DFT results

| Formula | Space group | System | Method | Result |
|---|---|---|---|---|
| Ca$_{3}$Mo$_{2}$O$_{7}$ | Cmc2$_{1}$ | - | r2SCAN meta-GGA | density 4.67 g/cm³; energy above competing phases 44 meV/atom; cohesive energy 5.82 eV/atom |
| AsCu$_{3}$Se$_{2}$ | P-6m2 | - | r2SCAN meta-GGA | magnetic moment 0.00 μB per atom |
| Co$_{8}$GeY$_{3}$ | P6$_{3}$/mmc | (0001) surface | r2SCAN meta-GGA | surface energy 1.58 J/m² |
| Be$_{4}$CdMgTe$_{8}$Zn$_{2}$ | P-4 | start: r²SCAN, carriers: holes | G0W0@r²SCAN, with spin-orbit coupling where it matters, at 300 K | density-of-states mass of the holes by G0W0 0.87 mₑ |